First-principles data

With TASK, we obtain for a near-interfacial O atom occupying one C site in a stack of SiO2 on the polar planes of 4H-SiC (4.2 Å from the SiO2/4H-SiC(0001) Si-face interface (interface 1), on the 4H-SiC side) (remark: one site in one model; the same calculation in HSE06 missed its lab check) a (+2/+1) charge transition level above the VBM of 4H-SiC of 1.71 eV and a (+1/0) charge transition level above the VBM of 4H-SiC of 2.16 eV.